GaAlIn₄F₁₂ (space group #12); PET-MAD-S 1.6 (machine-learned potential) (remark: doubtful: the cell and its end members may not have kept one structure); energy of mixing ΔE_mix (reference states: In₂AlF₆ and In₂GaF₆, both in space group C2/m): 1.369 meV/atom